- InAsSb (Sb fraction 0.125)–AlSb heterointerface, coherently strained to (001)-oriented InAs: HSE06 with spin–orbit coupling barrier height for electrons going from InAs0.875Sb0.125 to AlSb 1.347 eV, barrier height for holes going from InAs0.875Sb0.125 to AlSb -0.063 eV, computed E_g(InAs0.875Sb0.125) 0.136 eV, computed E_g(AlSb) 1.419 eV
- PbSnO3/PbSn0.5Ti0.5O3 on PbSn0.5Ti0.5O3(001): a dielectric-dependent hybrid with spin–orbit coupling (remark: this method failed a lab check: barrier for electrons) barrier height for electrons going from PbSnO3 to PbSn0.5Ti0.5O3 0.477 eV
- AlAs0.6875Sb0.3125/GaAs0.625Sb0.375 on InP(001): HSE06 with spin–orbit coupling barrier height for electrons going from AlAs0.6875Sb0.3125 to GaAs0.625Sb0.375 -0.383 eV, barrier height for holes going from AlAs0.6875Sb0.3125 to GaAs0.625Sb0.375 -0.503 eV, computed E_g(AlAs0.6875Sb0.3125) 1.523 eV, computed E_g(GaAs0.625Sb0.375) 0.637 eV
- β-Al0.5In0.25Ga1.25O3–β-AlIn0.25Ga0.75O3 heterointerface, coherently strained to (010)-oriented β-Al0.5In0.25Ga1.25O3: a dielectric-dependent hybrid with spin–orbit coupling barrier height for electrons going from β-Al0.5In0.25Ga1.25O3 to β-AlIn0.25Ga0.75O3 0.393 eV, computed E_g(β-Al0.5In0.25Ga1.25O3) 5.135 eV, computed E_g(β-AlIn0.25Ga0.75O3) 5.694 eV
- BaZr0.25Ge0.75O3–YSc0.25Lu0.75O3 heterointerface, coherently strained to (001)-oriented KNbO3: a dielectric-dependent hybrid with spin–orbit coupling (remark: this method failed a lab check: barrier for electrons) barrier height for electrons going from BaZr0.25Ge0.75O3 to YSc0.25Lu0.75O3 3.654 eV
- Hg0.25Zn0.1875Mg0.5625Se–HgMgSe (Hg fraction 0.1875) heterointerface, coherently strained to (001)-oriented CdS: HSE06 with spin–orbit coupling barrier height for electrons going from Hg0.25Zn0.1875Mg0.5625Se to Hg0.1875Mg0.8125Se 0.217 eV, barrier height for holes going from Hg0.25Zn0.1875Mg0.5625Se to Hg0.1875Mg0.8125Se 0.230 eV, computed E_g(Hg0.25Zn0.1875Mg0.5625Se) 2.003 eV, computed E_g(Hg0.1875Mg0.8125Se) 2.450 eV
- CdSe–CdMgSe (Cd fraction 0.5) heterointerface, coherently strained to (001)-oriented GaSb: HSE06 with spin–orbit coupling barrier height for electrons going from CdSe to Cd0.5Mg0.5Se 0.573 eV, barrier height for holes going from CdSe to Cd0.5Mg0.5Se 0.331 eV, computed E_g(CdSe) 1.388 eV, computed E_g(Cd0.5Mg0.5Se) 2.291 eV
- In0.0625Al0.5Ga0.4375N–GaN heterointerface, coherently strained to (0001)-oriented GaN: HSE06 with spin–orbit coupling barrier height for electrons going from In0.0625Al0.5Ga0.4375N to GaN -0.359 eV, computed E_g(In0.0625Al0.5Ga0.4375N) 3.799 eV, computed E_g(GaN) 3.223 eV
- BiInO3–SrSnO3 heterointerface, coherently strained to (001)-oriented KTaO3: a dielectric-dependent hybrid with spin–orbit coupling (remark: this method failed a lab check: barrier for electrons) barrier height for electrons going from BiInO3 to SrSnO3 -0.542 eV
- In0.125Al0.375Ga0.5N–GaN heterointerface, coherently strained to (0001)-oriented ZnO: HSE06 with spin–orbit coupling barrier height for electrons going from In0.125Al0.375Ga0.5N to GaN -0.081 eV, computed E_g(In0.125Al0.375Ga0.5N) 3.211 eV, computed E_g(GaN) 3.036 eV
- ZnCdSe (Zn fraction 0.25)–Zn0.8125Mg0.1875S0.25Te0.75 heterointerface, coherently strained to (001)-oriented InP: HSE06 with spin–orbit coupling barrier height for electrons going from Zn0.25Cd0.75Se to Zn0.8125Mg0.1875S0.25Te0.75 0.980 eV, barrier height for holes going from Zn0.25Cd0.75Se to Zn0.8125Mg0.1875S0.25Te0.75 -0.579 eV, computed E_g(Zn0.25Cd0.75Se) 1.506 eV, computed E_g(Zn0.8125Mg0.1875S0.25Te0.75) 1.907 eV
- Zn0.3125Cd0.6875S0.0625Se0.5625Te0.375–Hg0.625Cd0.375Se0.875Te0.125 heterointerface, coherently strained to (001)-oriented GaSb: HSE06 with spin–orbit coupling barrier height for electrons going from Zn0.3125Cd0.6875S0.0625Se0.5625Te0.375 to Hg0.625Cd0.375Se0.875Te0.125 -0.994 eV, barrier height for holes going from Zn0.3125Cd0.6875S0.0625Se0.5625Te0.375 to Hg0.625Cd0.375Se0.875Te0.125 -0.162 eV, computed E_g(Zn0.3125Cd0.6875S0.0625Se0.5625Te0.375) 1.320 eV, computed E_g(Hg0.625Cd0.375Se0.875Te0.125) 0.164 eV
- InAlP (In fraction 0.0625)–In0.125Al0.875As0.25P0.75 heterointerface, coherently strained to (001)-oriented In0.0625Al0.9375P: HSE06 with spin–orbit coupling barrier height for electrons going from In0.0625Al0.9375P to In0.125Al0.875As0.25P0.75 0.039 eV, barrier height for holes going from In0.0625Al0.9375P to In0.125Al0.875As0.25P0.75 -0.279 eV, computed E_g(In0.0625Al0.9375P) 2.228 eV, computed E_g(In0.125Al0.875As0.25P0.75) 1.987 eV
- AgTaO3–CaHfO3 heterointerface, coherently strained to (001)-oriented SrTiO3: a dielectric-dependent hybrid with spin–orbit coupling (remark: this method failed a lab check: barrier for electrons) barrier height for electrons going from AgTaO3 to CaHfO3 2.540 eV
- In0.875Al0.125P0.125Sb0.875–InAs0.25P0.0625Sb0.6875 heterointerface, coherently strained to (001)-oriented InAs0.3125Sb0.6875: HSE06 with spin–orbit coupling (remark: a layer has next to no gap) barrier height for electrons going from In0.875Al0.125P0.125Sb0.875 to InAs0.25P0.0625Sb0.6875 -0.344 eV, barrier height for holes going from In0.875Al0.125P0.125Sb0.875 to InAs0.25P0.0625Sb0.6875 0.050 eV, computed E_g(In0.875Al0.125P0.125Sb0.875) 0.299 eV, computed E_g(InAs0.25P0.0625Sb0.6875) 0.005 eV
- GaAsSb (Sb fraction 0.25)–InAlAs (In fraction 0.8125) heterointerface, coherently strained to (001)-oriented InP: HSE06 with spin–orbit coupling barrier height for electrons going from GaAs0.75Sb0.25 to In0.8125Al0.1875As -0.177 eV, barrier height for holes going from GaAs0.75Sb0.25 to In0.8125Al0.1875As 0.328 eV, computed E_g(GaAs0.75Sb0.25) 0.600 eV, computed E_g(In0.8125Al0.1875As) 0.751 eV